{"formula": "ordered Ga₀.₅Al₀.₅N", "sg": "R3̄m", "xc": "HSE06 hybrid DFT", "calculated E_g^dir [eV]": 4.334}
{"formula": "Pb₄CdS₃Se₂", "sg": "I4mm", "xc": "DFT-LDA", "remark": "doubtful: the gap is so narrow that the bands may be crossed or inverted", "calculated E_g^dir [eV]": 0.528}
{"formula": "MgZn2Se2Te", "sg": "Cmc21", "xc": "PBEsol0", "calculated E_g^dir [eV]": 2.582}
{"formula": "ordered Ge₀.₆Si₀.₄", "sg": "R3̄m", "case": "(0001) plane strained biaxially by +1.5%", "xc": "CAM-B3LYP", "calculated E_g^dir [eV]": 3.499, "energy relative to the unstrained structure [meV/atom]": 6.437, "⟨σ_∥⟩ (tension positive) [GPa]": 3.097}
{"formula": "InO", "sg": "I4/mmm", "case": "(001) plane strained biaxially by +2%", "xc": "HSE06 hybrid DFT", "calculated E_g^dir [eV]": 1.301}
{"formula": "YAlCO", "sg": "R3̄m", "xc": "WC", "calculated E_g^dir [eV]": 1.081}
{"formula": "Cs2HfCl4Br2", "sg": "C2/m", "case": "+3% biaxial strain in the (100) plane", "xc": "M11", "calculated E_g^dir [eV]": 10.24}
{"formula": "HfSi₂GeO₈", "sg": "Cmm2", "case": "4.5 GPa", "xc": "DFT-LDA", "calculated E_g^dir [eV]": 2.751}